Simulation summary

Calculations on a tetragonal P4mm PbZr$_{0.5}$Ti$_{0.5}$O$_{3}$(001) ferroelectric capacitor with Al(001) electrodes under short-circuit boundary conditions (16 cation planes thick, ending in (Zr,Ti)O2 below and PbO above, ordered alloy, fcc Al strained to fit the film, abrupt single-domain model, at the bottom electrode) with TASK on r2SCAN+rVV10 geometries (remark: the same calculation in r2SCAN+rVV10 missed its lab check; an electrode reconstructed; carriers spilled into the film in r2SCAN+rVV10, so barriers and fields reflect a pinned band edge, not the interface; includes any change in the interface's bonding) yield a change in electron Schottky barrier height on polarization reversal (P away from minus toward the electrode) of -1.08 eV. With TASK on r2SCAN+rVV10 geometries, we obtain for the short-circuited Mo/o-Hf$_{0.5}$Zr$_{0.5}$O$_{2}$/Mo heterostructure (polar Pca2_1 phase, all layers (001)-oriented) (MFM stack with abrupt interfaces, single-domain ordered-alloy FE of 8 cation layers, BCC molybdenum strained to the FE lattice, P counted from nonpolar cubic fluorite) (remark: the same calculation in r2SCAN+rVV10 missed its lab check; the electrode is strained by up to 5.6%; includes any change in the interface's bonding) a change in electron Schottky barrier height on polarization reversal (P away from minus toward the electrode) of -0.48 eV. With PBEsol with a finer k-mesh on r2SCAN+rVV10 geometries, we obtain for an MFM capacitor at V = 0 (film: Pca21 Hf$_{0.5}$Zr$_{0.5}$O$_{2}$ (001), both electrodes: TiN (111) with Ti termination) (8 cation planes thick, ordered alloy, rock-salt TiN strained to fit the film, abrupt single-domain model, polarization counted from cubic fluorite, with 1/2 N added for each outermost cation at its top interface, at the top electrode) (remark: the same calculation in r2SCAN+rVV10 missed its lab check; a band edge is near the Fermi level in r2SCAN+rVV10, so carriers may spill into the film; electrons in the film probably pin an interface's barrier; includes any change in the interface's bonding) a change in electron Schottky barrier height on polarization reversal (P away from minus toward the electrode) of 0.80 eV.